- rhombohedral LaNi2Pt (space group R-3m): DFT (r2SCAN) La-site V_zz -7.38 ×10²¹ V/m², magnitude of e²qQ/h at the La site 36.8 MHz, highest La NQR frequency 7.88 MHz
- tetragonal TaNbPtAu (space group P4mm), gold-197 Mössbauer spectra: DFT (r2SCAN) electric quadrupole splitting at the gold nucleus -0.70 mm/s, Au-site V_zz -6.64 ×10²¹ V/m², EFG asymmetry (Au) 0.00
- orthorhombic Ca3Ni3Si2 (space group Pnma), Ni–Si antisite pair, charge: 0: DFT (r2SCAN) energy cost of swapping two nearby atoms 1.62 eV
- trigonal Ca3TeS2 (space group P-3m1): r²SCAN with spin–orbit coupling undoped electrical conductivity over relaxation time along the a axis at 600 K 2e-05 ×10¹⁸ per Ω m s, intrinsic c-axis conductivity per unit relaxation time (σ_c/τ) at T = 600 K 1e-05 ×10¹⁸ per Ω m s
- CdGexSi1−xP2 (x = 0.25) (space group I-42d), random substitutional alloy: hybrid DFT (HSE06) calculated bandgap bowing coefficient b 0.10 eV
- tetragonal SmIr4B4 (space group P42/n): DFT (r2SCAN) Ir-site V_zz -11.2 ×10²¹ V/m², EFG asymmetry (Ir) 0.99, magnitude of e²qQ/h at the Ir site 221 MHz, highest Ir NQR frequency 127 MHz
- CsCoPuCl6 (space group P21): r²SCAN+U+rVV10 calculated band gap in the presence of spin-orbit coupling 0.95 eV
- Pd2PtSi (space group Fmmm): DFT (r2SCAN) Pt-site V_zz -15.6 ×10²¹ V/m², EFG asymmetry (Pt) 0.85
- tetragonal NaHg2InS4 (space group I-42m): r²SCAN+rVV10 Hg-site V_zz 7.11 ×10²¹ V/m², EFG asymmetry (Hg) 0.00
- orthorhombic Ni4IrZn3 (space group Pmma), iridium-193 Mössbauer spectra: DFT (r2SCAN) electric quadrupole splitting at the iridium nucleus 0.88 mm/s, Ir-site V_zz 5.63 ×10²¹ V/m², EFG asymmetry (Ir) 0.28
- orthorhombic CsAuThTe3 (space group Cmcm): r²SCAN+rVV10 magnitude of e²qQ/h at the Au site 50.3 MHz, highest Au NQR frequency 25.2 MHz
- Ti2Fe2IrPdAl2 (space group P-4m2): r²SCAN with spin–orbit coupling magnetocrystalline anisotropy K 0.45 MJ/m³, magnetocrystalline anisotropy (MCA) 0.15 meV per magnetic atom
- monoclinic lanthanum oxysulphate (space group C2/c): GW (G₀W₀@r²SCAN) calculated band gap 7.6 eV [expt.: band gap = 5.3 eV (monoclinic)]
- YMn3Ni2 (space group Amm2): DFT (r2SCAN) (remark: metallic, and in good metals electrons carry most of the heat) Pugh's ratio B/G 1.78, longitudinal wave velocity 5.09 km s⁻¹, transverse wave speed c_T 2.89 km s⁻¹, mean sound speed 3.21 km s⁻¹, Θ_D 382 K, minimum lattice thermal conductivity κ_min 0.97 W m-1 K-1
- monoclinic Hf2Cr3Fe (space group C2/m): DFT (r2SCAN) C22 136 GPa
- trigonal Ba6AgP (space group P-31c): DFT (r2SCAN) Ba 5d PDOS at E_F (states/eV/Ba atom) 0.63, Ag 4d PDOS at E_F (states/eV/Ag atom) 0.027, P 3p PDOS at E_F (states/eV/P atom) 0.17
- triclinic CuS2O7 (space group P-1), 300 K: DFT (r2SCAN) phononic part of the thermal conductivity 1.9 W m-1 K-1, monoisotopic lattice thermal conductivity 2.0 W m-1 K-1, κ_L at 100 nm grain size 1.6 W m-1 K-1, lattice heat diffusivity 1.0 mm²/s, heat-capacity-weighted relative anharmonic linewidth (% of phonon frequency) 2.3
- orthorhombic V2Fe2Co (space group Cmc21): r²SCAN with spin–orbit coupling magnetocrystalline anisotropy K 0.11 MJ/m³, magnetocrystalline anisotropy (MCA) 0.0081 meV per magnetic atom, anisotropy field 0.46 T, hardness parameter κ 0.62, upper bound on (BH)_max 70 kJ/m³
- scheelite-type KTcO4 (space group I41/a), V on Tc's site: r²SCAN with HSE06 band edges classical activation energy for non-radiative electron capture by a centre of charge +1 0.44 eV
- trigonal SrCd2Sb2 (space group P-3m1): MS2 calculated band gap 0.1 eV
- B-Ta2O5 (space group C2/c): DFT (r2SCAN) m* (hole polaron) 14 m_0
- tetragonal Ti3Cu2Au (space group P4mm): DFT (r2SCAN) electron count per formula unit in the interstitial region 0.22
- rocksalt vanadium(III) nitride: PBE0 ΔH_f -1.3 eV per atom [expt.: formation enthalpy = -220 kJ/mol]
- film of orthorhombic TlF(001) on cubic PbF2(110): r²SCAN+rVV10 with HSE06 band edges conduction-band offset (TlF minus PbF2) -1.26 eV
- I41md TaAs(001) on Pnma SrCO3(101): r²SCAN+rVV10 shortest interatomic distance across the interface 3.17 Å, interfacial dipole energy 0.22 eV
- rhombohedral Ba4P2I (space group R-3m): r²SCAN+rVV10 plasma frequency ω_p 0.39 eV, square root of the mean-square Fermi velocity 1.52 ×10⁵ m/s, product of electrical resistivity ρ and carrier mean free path λ 588 ×10⁻¹⁶ Ω m², ħω_p,min 0.09 eV, maximum plasma energy ħω_p 0.47 eV, product of bulk resistivity and mean free path (ρ_0λ) along the optimal axis 407 ×10⁻¹⁶ Ω m²
- cubic CoFeCr4S8 (space group F-43m): DFT (r2SCAN) net magnetic moment μ 0.4 μB per atom
- orthorhombic LaMgON (space group Pca21): DFT (r2SCAN) polaron effective mass m*_p (electron) 2.3 m_0, m* (hole polaron) 2.1 m_0
- perovskite calcium iridate: DFT (r2SCAN) Ir-site V_zz 12.1 ×10²¹ V/m², EFG asymmetry (Ir) 0.57
- monoclinic manganese tetraphosphide (space group C2/c): hybrid DFT (HSE06) calculated band gap 0.7 eV [expt.: MnP4 (monoclinic 8-layer (8L), C2/c): band gap = 0.28 eV (single crystal, thermal gap, twice the resistivity activation energy, resistivity vs temperature)]
- orthorhombic PtGe2(101) with a 3C-Ag(100) overlayer: r²SCAN+rVV10 (remark: the work of separation and contact potential missed their lab checks) Φ(Ag) − Φ(PtGe2) -0.22 eV
- orthorhombic Mn4ZnGa3 (space group Pmmm): DFT (r2SCAN) energy above the hull (EAH) 16 meV per atom